DFT results

## YbNi4Cd [F-43m], -2% biaxial strain in the (111) plane
r2SCAN results
V/N: 14 Å³ per atom

## ordered Mg0.2Zn0.8S0.2Se0.8 [I-4m2], uniaxial [001] strain of -1%
SevenNet-l3i5 (machine-learned potential) results
V/N: 24 Å³ per atom

## BCl2KSe3Zn2 [R32]
PBEsol results
V/N: 26 Å³ per atom

## Cu2Hf3 [I4/mmm], at 4 GPa
MACE-MPA-0 (machine-learned potential) results
V/N: 17 Å³ per atom